DFT results

Formula	Case	Theory	⟨d(P–Ga)⟩ over 4 Ga neighbors of the defect P [angstrom]
gallium(III) nitride	defect pair of a N vacancy defect and substitutional P on the N site, charge -1, Cs symmetry	RPBE at r2SCAN's lattice	2.246